Computed values

| Crystal | System | Method | Remark | ΔGr at 700 K and 1 bar [kJ/mol] |
|---|---|---|---|---|
| gas-phase reaction Nb(CF3)Cl4 → NbCl4 + CF3 | - | ωB97M-V//PBE0-D3(BJ) | not checked against measurements | 5 |
| the gas-phase reaction BH3(py) → BH3 + pyridine | py: pyridine | ωB97M-V//PBE0-D3(BJ) | this method missed its lab check | 33 |